DFT results

Crystal  Symmetry  Functional  Result
Y3S4  Cmmm  r²SCAN  modulus of elasticity in shear 44.8 GPa; E 110 GPa; Poisson's ratio 0.23; density 3.90 g/cm3; bulk modulus −V(∂P/∂V) 67.4 GPa; universal anisotropy index (5G_V/GR + KV/KR − 6) 0.56
Al2Pb3F12  P21/c  r²SCAN  ΔHf -3.20 eV atom⁻¹
In3Ir2La2  C2/m  r²SCAN  closest Ir–In contact distance 2.77 Å; closest La–Ir contact distance 3.11 Å
Cu2CdSiTeS3  Cm  r²SCAN  bulk elastic modulus 71 GPa
Sr2GeO4  Fddd  r²SCAN  me* 0.42 m_0
InZnF5  C2/c  r²SCAN  me* 0.47 m_0
RaCoCl4  I41/amd  r2SCAN+U+rVV10  splitting between the top valence band and the next same-spin band 0.00 eV
Co2CdTlCl8  P-1  r2SCAN+U+rVV10  absolute local spin moment on Co including SOC 2.67 μB